Relaxed structures from a DFT study of interstitial N at the Si core of the basal 90° Shockley partial in SiC (P63mc)

They can include metastable forms and reference structures, such as a clean host or a free molecule. Learned potentials proposed many of the starting structures, and made any amorphous part.

The defect in the dipole's cell (C448NSi448, net moment 1 μB), relaxed in r2SCAN:
897
Lattice="19.5527 -20.1928 -1.5565 17.7566 20.1928 1.5522 0 0 12.3107" pbc="T T T"
Si 8.979 -2.387 -0.184
C 8.895 -5.506 -0.062
C 17.582 -17.971 -0.008
Si 19.372 -17.344 -0.005
C 19.453 -15.451 -0.008
Si 15.932 -14.807 -0.008
Si 21.241 -14.823 -0.01
C 15.965 -12.916 -0.009
C 21.282 -12.92 -0.012
Si 14.2 -12.289 -0.011
Si 19.509 -12.291 -0.011
Si 24.853 -12.302 -0.02
C 14.202 -10.413 -0.012
C 19.519 -10.398 -0.011
C 24.868 -10.388 -0.015
Si 12.428 -9.8 -0.013
Si 17.74 -9.772 -0.011
Si 28.437 -9.75 -0.017
Si 23.085 -9.749 -0.012
C 12.412 -7.925 -0.018
C 17.719 -7.878 -0.01
C 23.08 -7.836 -0.011
C 28.453 -7.817 -0.01
Si 8.887 -7.356 -0.035
Si 14.171 -7.29 -0.012
Si 19.488 -7.243 -0.01
Si 24.863 -7.182 -0.01
Si 30.254 -7.206 -0.014
C 14.13 -5.412 -0.009
C 19.433 -5.352 -0.008
C 24.833 -5.268 -0.008
C 30.299 -5.296 -0.014
Si 10.648 -4.89 -0.019
Si 5.418 -4.812 -0.02
Si 15.873 -4.753 -0.007
Si 21.196 -4.703 -0.01
Si 32.134 -4.711 0.001
Si 26.622 -4.577 0.016
C 10.657 -3.059 -0.009
C 5.503 -2.926 -0.018
C 15.77 -2.861 0
C 21.073 -2.806 -0.011
C 32.311 -2.822 0.029
Si 13.987 -2.257 0.003
Si 3.804 -2.237 0.013
Si 19.254 -2.197 -0.006
Si 30.569 -2.159 0.041
Si 24.596 -2.095 0.02
C 13.779 -0.369 0.027
C 19.039 -0.311 -0.003
C 30.746 -0.272 -0.012
C 36.029 -0.308 0.001
C 26.51 -2.637 0.084
C 4.064 -0.344 0.074
Si 5.939 0.246 0.124
Si 11.988 0.228 0.07
Si 27.124 0.569 0.369
Si 9.406 0.205 1.202
C 8.08 -3.028 1.364
Si 25.045 0.552 1.41
C 8.965 2.097 1.413
C 20.235 -17.98 1.538
C 22.119 -15.463 1.531
C 16.802 -15.44 1.53
Si 18.581 -14.812 1.53
Si 23.919 -14.846 1.523
C 13.321 -12.895 1.53
C 18.62 -12.916 1.528
C 23.953 -12.933 1.521
Si 16.852 -12.289 1.528
Si 22.177 -12.292 1.526
C 11.547 -10.42 1.527
C 16.857 -10.405 1.528
C 22.191 -10.39 1.527
C 27.542 -10.399 1.521
Si 9.773 -9.811 1.524
Si 15.082 -9.786 1.527
Si 20.407 -9.762 1.528
Si 25.763 -9.744 1.524
C 9.767 -7.947 1.512
C 15.062 -7.901 1.526
C 20.391 -7.862 1.529
C 25.767 -7.819 1.527
Si 11.531 -7.331 1.526
Si 16.822 -7.262 1.529
Si 22.168 -7.221 1.528
Si 27.554 -7.171 1.529
C 6.265 -5.456 1.516
C 11.511 -5.469 1.529
C 16.77 -5.376 1.531
C 22.117 -5.326 1.529
C 27.563 -5.244 1.534
Si 8.036 -4.878 1.458
Si 13.243 -4.792 1.529
Si 18.523 -4.728 1.531
Si 23.89 -4.666 1.531
Si 29.403 -4.656 1.529
C 2.908 -2.871 1.544
C 13.168 -2.901 1.541
C 18.405 -2.834 1.534
C 23.752 -2.77 1.54
C 29.484 -2.765 1.518
Si 6.383 -2.357 1.527
Si 11.398 -2.313 1.526
Si 16.603 -2.219 1.541
Si 21.918 -2.169 1.536
C 21.666 -0.288 1.533
C 33.402 -0.294 1.526
Si 19.871 0.331 1.541
Si 35.187 0.33 1.538
Si 29.947 0.372 1.526
C 14.373 2.177 1.55
C 19.706 2.224 1.542
C 24.882 2.404 1.549
Si 5.183 2.8 1.546
Si 10.748 2.758 1.515
Si 16.143 2.822 1.545
Si 21.446 2.873 1.542
Si 31.85 2.877 1.547
C 5.248 4.702 1.536
C 10.684 4.662 1.531
C 16.06 4.712 1.542
C 21.382 4.757 1.545
C 31.913 4.764 1.546
Si 7.055 5.313 1.509
Si 12.465 5.317 1.539
Si 17.829 5.356 1.542
Si 28.417 5.444 1.546
C 7.077 7.237 1.527
C 12.442 7.227 1.541
C 17.795 7.251 1.543
C 23.111 7.292 1.549
C 28.421 7.311 1.542
Si 10.654 7.858 1.538
Si 16.011 7.869 1.543
Si 21.336 7.892 1.545
Si 26.648 7.912 1.548
C 10.66 9.776 1.542
C 16.01 9.762 1.544
C 21.329 9.769 1.543
C 26.644 9.773 1.539
Si 14.234 10.398 1.545
Si 19.559 10.397 1.544
Si 24.869 10.383 1.54
C 14.263 12.302 1.549
C 19.578 12.287 1.545
C 24.87 12.25 1.535
Si 16.052 12.925 1.549
Si 21.353 12.9 1.543
C 21.4 14.781 1.544
Si 33.196 -2.188 1.557
Si 27.679 -2.074 1.567
C 11.154 -0.423 1.592
C 1.358 -0.317 1.556
C 16.381 -0.333 1.558
Si 3.162 0.304 1.571
Si 14.562 0.283 1.583
C 3.356 2.197 1.554
C 30.074 2.268 1.559
Si 26.636 3.003 1.605
C 26.649 4.853 1.575
Si 23.132 5.417 1.554
C 16.118 14.818 1.553
Si 17.912 15.447 1.553
C 18.036 17.343 1.56
Si 16.293 17.989 1.561
C 28.157 -0.227 1.699
C 6.752 -0.521 1.76
C 8.282 -0.527 2.474
Si 8.815 -2.358 2.907
Si 8.886 -7.342 3.046
C 8.884 -5.482 3.021
Si 10.622 -4.835 3.05
Si 24.679 -2.111 3.039
C 30.827 -0.259 3.03
C 24.385 -0.23 2.998
Si 22.531 0.366 3.048
Si 7.941 2.722 2.973
C 7.952 4.646 3.027
C 17.574 -17.969 3.071
Si 19.367 -17.343 3.073
C 19.45 -15.45 3.07
Si 15.944 -14.792 3.07
Si 21.239 -14.822 3.068
C 15.973 -12.906 3.069
C 21.281 -12.919 3.066
Si 14.204 -12.288 3.07
Si 19.508 -12.29 3.068
Si 24.855 -12.305 3.058
C 14.204 -10.414 3.068
C 19.519 -10.398 3.068
C 24.868 -10.391 3.063
Si 12.43 -9.804 3.065
Si 17.739 -9.773 3.068
Si 23.085 -9.751 3.066
Si 28.435 -9.752 3.063
C 12.418 -7.934 3.06
C 17.719 -7.879 3.068
C 23.078 -7.839 3.067
C 28.446 -7.82 3.071
Si 14.173 -7.291 3.064
Si 19.488 -7.244 3.068
Si 24.862 -7.189 3.067
Si 30.244 -7.205 3.076
C 14.133 -5.413 3.064
C 19.432 -5.354 3.07
C 24.835 -5.277 3.065
C 30.277 -5.291 3.085
Si 5.42 -4.818 3.066
Si 15.872 -4.751 3.07
Si 21.196 -4.706 3.069
Si 32.107 -4.705 3.077
Si 26.629 -4.606 3.068
C 5.51 -2.94 3.074
C 10.58 -2.94 3.056
C 15.766 -2.857 3.077
C 21.067 -2.814 3.072
C 32.209 -2.81 3.083
C 26.582 -2.675 3.061
Si 13.977 -2.251 3.085
Si 3.802 -2.247 3.083
Si 19.252 -2.199 3.074
Si 30.432 -2.12 3.074
C 13.693 -0.369 3.139
C 3.982 -0.348 3.113
C 19.029 -0.315 3.073
C 36.025 -0.306 3.088
Si 5.773 0.243 3.148
Si 0.52 0.321 3.101
Si 17.233 0.311 3.086
Si 32.575 0.349 3.062
C 6.07 2.134 3.069
C 11.656 2.12 3.086
C 17.057 2.204 3.082
C 32.707 2.244 3.082
C 22.334 2.253 3.08
C 27.511 2.376 3.142
Si 2.49 2.833 3.096
Si 13.445 2.782 3.089
Si 18.809 2.846 3.078
Si 24.048 2.94 3.1
Si 34.483 2.863 3.081
Si 29.268 2.986 3.091
C 13.371 4.681 3.08
C 18.73 4.732 3.08
C 24.016 4.81 3.101
C 29.292 4.839 3.083
Si 9.756 5.282 3.065
Si 15.151 5.335 3.082
Si 20.488 5.379 3.082
Si 31.063 5.423 3.084
Si 25.77 5.451 3.107
C 9.757 7.212 3.075
C 15.119 7.238 3.082
C 20.457 7.266 3.082
C 25.763 7.315 3.091
Si 7.978 7.87 3.069
Si 13.332 7.859 3.082
Si 18.679 7.879 3.082
Si 23.989 7.909 3.086
Si 29.307 7.908 3.083
C 13.335 9.764 3.084
C 18.674 9.765 3.082
C 23.983 9.773 3.08
Si 11.558 10.418 3.083
Si 16.902 10.397 3.084
Si 22.212 10.393 3.081
C 11.581 12.339 3.089
C 16.928 12.294 3.087
C 22.222 12.272 3.081
Si 13.382 12.94 3.091
Si 18.709 12.917 3.086
Si 23.995 12.869 3.074
C 13.443 14.834 3.099
C 18.769 14.806 3.09
Si 20.553 15.428 3.087
Si 15.252 15.459 3.097
C 15.391 17.354 3.11
Si 18.934 17.978 3.1
Si 11.816 0.219 3.187
Si 27.868 0.563 3.423
Si 8.343 0.215 4.294
C 8.066 -3.008 4.497
Si 29.966 0.528 4.477
C 8.795 2.084 4.504
C 20.231 -17.979 4.612
Si 22.038 -17.357 4.614
C 22.118 -15.462 4.606
C 16.799 -15.443 4.61
Si 18.579 -14.814 4.61
Si 23.918 -14.845 4.598
C 13.318 -12.902 4.609
C 18.62 -12.917 4.608
C 23.953 -12.933 4.598
Si 16.852 -12.29 4.609
Si 22.177 -12.293 4.604
C 11.548 -10.42 4.605
C 16.857 -10.405 4.608
C 22.191 -10.391 4.605
C 27.54 -10.401 4.6
Si 9.774 -9.813 4.599
Si 15.081 -9.784 4.607
Si 20.408 -9.762 4.607
Si 25.762 -9.746 4.603
C 9.768 -7.949 4.585
C 15.061 -7.899 4.605
C 20.393 -7.86 4.607
C 25.763 -7.821 4.607
Si 11.53 -7.329 4.59
Si 16.822 -7.262 4.607
Si 22.17 -7.219 4.607
Si 27.548 -7.17 4.612
C 6.266 -5.463 4.598
C 11.51 -5.464 4.583
C 16.769 -5.377 4.609
C 22.125 -5.321 4.607
C 27.54 -5.236 4.622
Si 8.028 -4.869 4.557
Si 13.249 -4.803 4.604
Si 18.522 -4.729 4.609
Si 23.905 -4.661 4.604
Si 29.349 -4.606 4.609
C 2.915 -2.866 4.624
C 13.182 -2.922 4.613
C 18.401 -2.836 4.611
C 23.807 -2.758 4.595
C 29.349 -2.635 4.607
Si 11.417 -2.367 4.626
Si 6.387 -2.298 4.61
Si 16.603 -2.22 4.616
Si 21.941 -2.169 4.6
Si 33.149 -2.183 4.614
C 1.375 -0.317 4.648
C 16.393 -0.334 4.622
C 21.676 -0.29 4.577
C 33.372 -0.29 4.618
Si 14.586 0.285 4.64
Si 19.874 0.329 4.6
Si 35.17 0.332 4.625
Si 25.099 0.394 4.591
C 3.371 2.191 4.638
C 14.388 2.179 4.623
C 19.704 2.222 4.615
C 24.94 2.292 4.627
C 30.13 2.379 4.624
Si 10.679 2.686 4.599
Si 5.203 2.786 4.63
Si 16.15 2.824 4.62
Si 21.444 2.87 4.615
Si 31.884 2.924 4.622
C 10.651 4.621 4.61
C 5.255 4.692 4.617
C 16.064 4.714 4.619
C 21.38 4.756 4.619
C 26.651 4.835 4.646
C 31.934 4.796 4.622
Si 7.062 5.3 4.589
Si 12.448 5.296 4.616
Si 17.831 5.358 4.619
Si 23.127 5.424 4.625
Si 28.418 5.439 4.632
C 7.08 7.229 4.604
C 12.433 7.216 4.618
C 17.796 7.252 4.62
C 23.108 7.296 4.623
C 28.421 7.307 4.625
Si 10.651 7.857 4.615
Si 16.011 7.869 4.62
Si 21.334 7.894 4.621
Si 26.648 7.913 4.626
C 10.658 9.776 4.619
C 16.01 9.762 4.622
C 21.328 9.77 4.62
C 26.644 9.773 4.616
Si 14.234 10.399 4.623
Si 19.559 10.397 4.621
Si 24.87 10.386 4.617
C 14.264 12.303 4.628
C 19.579 12.286 4.623
C 24.871 12.255 4.612
Si 16.053 12.924 4.627
Si 21.353 12.898 4.621
C 16.118 14.817 4.633
C 21.401 14.779 4.623
Si 17.912 15.448 4.631
C 18.037 17.346 4.642
Si 16.292 17.99 4.643
Si 27.38 -2.061 4.667
C 6.6 -0.401 4.689
Si 3.191 0.3 4.671
Si 26.654 2.976 4.667
C 11.024 -0.536 4.836
C 26.876 -0.229 4.779
C 9.484 -0.555 5.514
Si 8.98 -2.387 5.972
C 17.575 -17.971 6.149
C 19.451 -15.452 6.149
Si 15.93 -14.809 6.148
Si 21.24 -14.823 6.147
C 15.965 -12.917 6.146
C 21.281 -12.92 6.144
Si 14.2 -12.29 6.148
Si 19.508 -12.291 6.146
Si 24.853 -12.304 6.137
C 14.201 -10.415 6.145
C 19.519 -10.399 6.146
C 24.867 -10.391 6.142
Si 12.428 -9.8 6.143
Si 17.74 -9.773 6.147
Si 23.084 -9.751 6.144
Si 28.435 -9.753 6.14
C 12.412 -7.925 6.137
C 17.719 -7.879 6.146
C 23.078 -7.839 6.146
C 28.446 -7.821 6.148
Si 8.887 -7.356 6.121
Si 14.171 -7.29 6.144
Si 19.488 -7.243 6.146
Si 24.86 -7.189 6.147
Si 30.244 -7.205 6.139
C 8.895 -5.507 6.093
C 14.13 -5.412 6.147
C 19.434 -5.352 6.147
C 30.273 -5.29 6.136
Si 10.648 -4.89 6.137
Si 5.419 -4.812 6.135
Si 15.873 -4.753 6.149
Si 21.198 -4.705 6.144
Si 32.099 -4.697 6.145
C 10.657 -3.059 6.146
C 5.505 -2.926 6.138
C 21.073 -2.809 6.138
C 32.186 -2.792 6.143
Si 19.254 -2.198 6.146
Si 30.389 -2.116 6.13
C 19.038 -0.313 6.148
C 24.217 -0.253 6.097
C 30.642 -0.226 6.09
Si 22.47 0.356 6.124
Si 32.5 0.36 6.133
C 11.683 2.121 6.142
C 22.327 2.252 6.147
Si 7.952 2.726 6.091
Si 24.044 2.944 6.147
C 7.956 4.649 6.126
Si 9.757 5.286 6.145
Si 7.978 7.87 6.147
Si 19.368 -17.345 6.151
C 24.831 -5.276 6.152
Si 26.624 -4.608 6.186
C 15.769 -2.861 6.155
C 26.57 -2.677 6.248
Si 13.986 -2.257 6.158
Si 3.807 -2.237 6.168
Si 24.637 -2.108 6.165
C 13.779 -0.369 6.182
C 4.066 -0.344 6.23
C 36.023 -0.306 6.157
Si 11.987 0.228 6.226
Si 0.509 0.322 6.172
Si 17.227 0.31 6.163
C 6.101 2.144 6.185
C 17.054 2.203 6.161
C 32.693 2.245 6.161
C 27.495 2.359 6.219
Si 13.457 2.794 6.153
Si 18.809 2.843 6.156
Si 29.257 2.934 6.179
Si 34.477 2.859 6.163
C 13.376 4.688 6.155
C 18.73 4.731 6.157
C 24.014 4.811 6.154
C 29.285 4.807 6.172
Si 15.153 5.338 6.156
Si 20.488 5.377 6.158
Si 25.77 5.449 6.175
Si 31.056 5.411 6.163
C 9.757 7.214 6.152
C 15.121 7.239 6.158
C 20.458 7.265 6.159
C 25.763 7.313 6.166
Si 13.332 7.858 6.156
Si 18.679 7.879 6.159
Si 23.989 7.909 6.161
Si 29.307 7.909 6.162
C 13.335 9.762 6.159
C 18.674 9.764 6.16
C 23.984 9.773 6.157
Si 11.558 10.415 6.159
Si 16.902 10.396 6.161
Si 22.212 10.392 6.159
C 11.582 12.331 6.163
C 16.93 12.292 6.164
C 22.223 12.271 6.159
Si 13.38 12.942 6.165
Si 18.71 12.916 6.163
Si 23.996 12.866 6.153
C 13.435 14.841 6.17
C 18.772 14.805 6.166
Si 20.555 15.43 6.165
Si 15.245 15.46 6.168
C 15.359 17.359 6.173
Si 18.941 17.979 6.178
Si 5.94 0.246 6.28
Si 27.147 0.545 6.498
Si 9.406 0.205 7.357
C 8.08 -3.029 7.52
Si 8.037 -4.878 7.614
Si 25.047 0.552 7.555
C 8.965 2.097 7.569
C 20.234 -17.981 7.692
C 22.119 -15.464 7.687
C 16.796 -15.447 7.687
Si 18.576 -14.816 7.687
Si 23.919 -14.847 7.679
C 13.318 -12.906 7.687
C 18.618 -12.919 7.685
C 23.953 -12.934 7.678
Si 16.848 -12.296 7.686
Si 22.177 -12.293 7.682
C 11.548 -10.422 7.683
C 16.856 -10.409 7.685
C 22.191 -10.391 7.683
C 27.542 -10.4 7.679
Si 9.773 -9.813 7.679
Si 15.081 -9.787 7.684
Si 20.407 -9.763 7.684
Si 25.762 -9.745 7.681
C 9.767 -7.948 7.667
C 15.062 -7.902 7.682
C 20.391 -7.862 7.685
C 25.766 -7.82 7.686
Si 11.531 -7.331 7.682
Si 16.822 -7.263 7.685
Si 22.167 -7.222 7.685
Si 27.553 -7.173 7.693
C 6.265 -5.457 7.672
C 11.511 -5.469 7.685
C 16.77 -5.376 7.687
C 22.117 -5.326 7.686
C 27.561 -5.248 7.709
Si 13.243 -4.792 7.685
Si 18.523 -4.728 7.686
Si 23.889 -4.666 7.687
Si 29.4 -4.659 7.693
C 2.908 -2.871 7.697
C 13.168 -2.901 7.697
C 18.405 -2.834 7.687
C 23.752 -2.771 7.679
C 29.475 -2.766 7.709
Si 6.383 -2.357 7.683
Si 11.398 -2.313 7.681
Si 16.603 -2.219 7.695
Si 21.918 -2.17 7.68
Si 33.185 -2.187 7.665
C 11.155 -0.423 7.747
C 1.358 -0.317 7.709
C 16.381 -0.333 7.712
C 21.664 -0.288 7.675
C 33.364 -0.291 7.668
Si 3.162 0.304 7.725
Si 14.562 0.283 7.737
Si 19.871 0.331 7.689
Si 35.167 0.331 7.688
Si 29.921 0.376 7.695
C 3.356 2.196 7.709
C 14.373 2.177 7.705
C 19.706 2.224 7.693
C 30.07 2.265 7.719
C 24.884 2.402 7.701
Si 5.183 2.8 7.701
Si 10.748 2.758 7.671
Si 16.142 2.821 7.7
Si 21.446 2.873 7.688
Si 31.846 2.875 7.706
Si 26.634 3.008 7.738
C 5.248 4.702 7.692
C 10.684 4.662 7.686
C 16.06 4.712 7.697
C 21.382 4.757 7.696
C 31.911 4.762 7.703
C 26.649 4.855 7.724
Si 7.055 5.313 7.665
Si 12.465 5.316 7.695
Si 17.829 5.356 7.696
Si 23.131 5.417 7.699
Si 28.419 5.44 7.71
C 7.077 7.236 7.683
C 12.441 7.227 7.696
C 17.795 7.251 7.698
C 23.111 7.292 7.699
C 28.423 7.307 7.702
Si 10.653 7.857 7.693
Si 16.011 7.868 7.698
Si 21.336 7.892 7.698
Si 26.648 7.911 7.703
C 10.659 9.775 7.697
C 16.01 9.761 7.699
C 21.329 9.768 7.698
C 26.644 9.772 7.694
Si 14.234 10.397 7.698
Si 19.56 10.397 7.699
Si 24.869 10.383 7.695
C 24.87 12.25 7.691
C 14.264 12.3 7.7
C 19.58 12.286 7.701
Si 16.052 12.924 7.701
Si 21.354 12.899 7.698
C 16.118 14.817 7.702
C 21.402 14.78 7.7
Si 17.912 15.447 7.704
C 18.035 17.344 7.708
Si 16.291 17.99 7.704
Si 27.668 -2.086 7.784
C 6.752 -0.521 7.915
C 28.137 -0.233 7.853
C 8.283 -0.527 8.629
Si 8.815 -2.358 9.062
C 24.351 -0.212 9.147
Si 7.941 2.722 9.128
C 17.574 -17.973 9.226
Si 19.366 -17.345 9.228
C 19.449 -15.452 9.225
Si 15.927 -14.814 9.226
Si 21.238 -14.822 9.223
C 15.964 -12.922 9.225
C 21.28 -12.92 9.221
Si 14.2 -12.294 9.226
Si 19.507 -12.292 9.223
Si 24.855 -12.304 9.215
C 14.203 -10.419 9.223
C 19.519 -10.399 9.223
C 24.869 -10.39 9.22
Si 12.43 -9.805 9.221
Si 17.739 -9.774 9.223
Si 23.086 -9.75 9.222
Si 28.437 -9.75 9.22
C 12.418 -7.935 9.215
C 17.718 -7.88 9.223
C 23.079 -7.838 9.224
C 28.453 -7.817 9.229
Si 8.886 -7.343 9.201
Si 14.173 -7.291 9.219
Si 19.487 -7.244 9.224
Si 24.862 -7.185 9.224
Si 30.254 -7.208 9.228
C 8.884 -5.483 9.176
C 14.133 -5.413 9.22
C 19.431 -5.353 9.225
C 24.833 -5.273 9.226
C 30.299 -5.298 9.233
Si 5.419 -4.818 9.221
Si 10.622 -4.835 9.205
Si 15.872 -4.751 9.226
Si 21.194 -4.705 9.224
Si 32.137 -4.718 9.222
Si 26.621 -4.584 9.24
C 5.508 -2.94 9.229
C 10.58 -2.94 9.212
C 15.767 -2.857 9.232
C 21.067 -2.811 9.222
C 32.32 -2.836 9.199
C 26.515 -2.647 9.23
Si 13.977 -2.251 9.24
Si 3.799 -2.247 9.237
Si 19.251 -2.198 9.227
Si 30.587 -2.174 9.167
Si 24.634 -2.098 9.186
C 19.03 -0.314 9.225
C 30.803 -0.301 9.181
C 36.018 -0.307 9.233
Si 17.233 0.311 9.239
Si 32.553 0.344 9.225
Si 22.51 0.372 9.192
C 6.07 2.134 9.224
C 11.657 2.12 9.242
C 17.057 2.204 9.236
C 32.694 2.232 9.24
C 22.324 2.259 9.229
Si 13.446 2.782 9.245
Si 18.809 2.846 9.231
Si 34.473 2.857 9.24
Si 24.032 2.961 9.243
C 7.952 4.646 9.182
C 13.372 4.681 9.236
C 18.731 4.733 9.234
C 24.01 4.823 9.247
C 29.287 4.809 9.248
Si 9.756 5.282 9.221
Si 15.151 5.335 9.237
Si 20.489 5.379 9.235
Si 31.055 5.406 9.244
C 9.757 7.212 9.231
C 15.12 7.237 9.237
C 20.458 7.266 9.236
C 25.763 7.315 9.245
Si 7.978 7.87 9.226
Si 13.332 7.859 9.237
Si 18.679 7.879 9.236
Si 23.988 7.908 9.239
Si 29.306 7.906 9.24
C 13.335 9.764 9.238
C 18.674 9.765 9.237
C 23.983 9.773 9.235
Si 11.558 10.418 9.235
Si 16.902 10.397 9.238
Si 22.212 10.393 9.236
C 11.581 12.338 9.237
C 16.928 12.294 9.24
C 22.222 12.272 9.236
Si 13.382 12.94 9.235
Si 18.709 12.917 9.24
Si 23.996 12.868 9.23
C 13.441 14.835 9.231
C 18.769 14.806 9.242
Si 20.553 15.428 9.241
Si 15.25 15.46 9.238
C 15.384 17.357 9.231
C 13.693 -0.368 9.295
C 3.982 -0.348 9.268
Si 5.772 0.242 9.303
Si 11.817 0.219 9.342
Si 0.516 0.32 9.251
C 27.482 2.389 9.284
Si 2.489 2.832 9.251
Si 29.259 2.942 9.264
Si 25.768 5.452 9.259
Si 18.933 17.979 9.25
Si 27.718 0.581 9.493
Si 8.343 0.215 10.45
C 9.768 -7.95 10.74
Si 11.53 -7.329 10.745
C 11.51 -5.464 10.738
Si 8.027 -4.869 10.712
C 8.065 -3.008 10.652
C 21.667 -0.283 10.733
Si 29.867 0.21 10.71
Si 24.998 0.481 10.745
C 8.795 2.084 10.659
Si 7.062 5.3 10.744
C 20.234 -17.979 10.766
Si 22.039 -17.358 10.768
C 22.118 -15.462 10.761
C 16.797 -15.447 10.765
Si 18.577 -14.816 10.764
Si 23.918 -14.845 10.753
C 13.316 -12.91 10.764
C 18.618 -12.919 10.762
C 23.953 -12.933 10.753
Si 16.849 -12.295 10.762
Si 22.177 -12.292 10.759
C 11.548 -10.421 10.759
C 16.856 -10.409 10.762
C 22.191 -10.39 10.76
C 27.542 -10.4 10.755
Si 9.774 -9.814 10.754
Si 15.081 -9.785 10.761
Si 20.408 -9.761 10.761
Si 25.765 -9.74 10.758
C 15.061 -7.9 10.76
C 20.393 -7.86 10.762
C 25.772 -7.81 10.762
Si 16.822 -7.262 10.762
Si 22.17 -7.218 10.762
Si 27.56 -7.152 10.767
C 6.265 -5.463 10.753
C 16.769 -5.376 10.764
C 22.121 -5.319 10.763
C 27.563 -5.194 10.778
Si 13.249 -4.803 10.759
Si 18.522 -4.728 10.764
Si 23.897 -4.655 10.761
Si 29.406 -4.601 10.764
C 2.91 -2.865 10.778
C 13.183 -2.922 10.768
C 18.404 -2.835 10.767
C 23.785 -2.749 10.752
C 29.753 -2.679 10.76
Si 11.417 -2.367 10.781
Si 6.386 -2.298 10.765
Si 16.605 -2.219 10.771
Si 21.928 -2.164 10.756
Si 33.195 -2.192 10.77
Si 27.133 -1.854 10.825
N 28.8 -1.546 10.792
C 6.599 -0.401 10.845
C 1.373 -0.317 10.8
C 16.395 -0.333 10.778
C 33.382 -0.297 10.768
Si 3.189 0.299 10.825
Si 14.587 0.285 10.795
Si 19.869 0.332 10.756
Si 35.174 0.328 10.776
C 3.37 2.191 10.792
C 14.389 2.179 10.778
C 19.7 2.224 10.77
C 30.062 2.231 10.79
C 24.894 2.348 10.781
Si 10.679 2.686 10.754
Si 5.203 2.786 10.785
Si 16.151 2.825 10.775
Si 21.439 2.875 10.77
Si 31.836 2.855 10.783
Si 26.631 2.982 10.829
C 10.651 4.621 10.766
C 5.255 4.692 10.772
C 16.065 4.714 10.774
C 21.379 4.759 10.774
C 26.644 4.838 10.801
C 31.909 4.752 10.78
Si 12.448 5.297 10.771
Si 17.832 5.358 10.774
Si 23.125 5.429 10.78
Si 28.416 5.43 10.789
C 7.08 7.229 10.76
C 12.434 7.216 10.773
C 17.796 7.252 10.775
C 23.107 7.299 10.779
C 28.42 7.301 10.78
Si 10.652 7.858 10.77
Si 16.012 7.869 10.775
Si 21.334 7.895 10.776
Si 26.648 7.911 10.782
C 10.66 9.776 10.774
C 16.01 9.763 10.776
C 21.327 9.77 10.775
C 26.644 9.771 10.772
Si 14.234 10.4 10.776
Si 19.558 10.398 10.777
Si 24.87 10.384 10.773
C 14.263 12.305 10.777
C 19.578 12.287 10.778
C 24.871 12.254 10.768
Si 16.052 12.926 10.778
Si 21.353 12.899 10.776
C 16.117 14.82 10.78
C 21.399 14.779 10.778
Si 17.911 15.449 10.782
C 18.034 17.346 10.788
Si 16.288 17.989 10.783
C 26.731 -0.068 10.915
C 11.024 -0.536 10.991
C 9.484 -0.555 11.669
Si 7.952 2.726 12.247
C 24.193 -0.234 12.262
Si 0.512 0.321 12.327
Si 17.227 0.311 12.321
Si 32.54 0.35 12.305
Si 22.451 0.366 12.289
C 6.1 2.144 12.34
C 11.683 2.121 12.297
C 17.055 2.204 12.317
C 32.696 2.234 12.319
C 22.316 2.259 12.308
Si 13.458 2.794 12.308
Si 18.809 2.844 12.313
Si 29.243 2.905 12.328
Si 34.476 2.857 12.317
Si 24.027 2.964 12.315
C 7.956 4.649 12.282
C 13.377 4.688 12.311
C 18.731 4.731 12.314
C 24.008 4.824 12.317
C 29.281 4.79 12.322
Si 9.757 5.286 12.3
Si 15.154 5.338 12.311
Si 20.489 5.378 12.315
Si 25.768 5.448 12.336
Si 31.049 5.399 12.317
C 9.758 7.215 12.308
C 15.122 7.239 12.313
C 20.458 7.266 12.316
C 25.763 7.313 12.322
Si 7.978 7.87 12.302
Si 13.333 7.859 12.311
Si 18.679 7.879 12.315
Si 23.988 7.907 12.318
Si 29.306 7.907 12.315
C 13.337 9.763 12.314
C 18.673 9.765 12.316
C 23.983 9.772 12.313
Si 11.561 10.414 12.314
Si 16.901 10.397 12.316
Si 22.212 10.392 12.314
C 11.588 12.329 12.318
C 16.927 12.295 12.318
C 22.222 12.271 12.314
Si 13.385 12.938 12.32
Si 18.708 12.918 12.318
Si 23.996 12.865 12.309
C 13.45 14.834 12.324
C 18.768 14.807 12.321
Si 20.553 15.43 12.32
Si 15.256 15.459 12.323
C 15.391 17.355 12.328
Si 18.935 17.979 12.333
C 27.474 2.373 12.386
